First-principles data

| formula | space group | theory | volume [A^3/atom] |
|---|---|---|---|
| orthorhombic B2 In1 P3 | Cmcm, no. 63 | DFT (LDA) | 18.2 |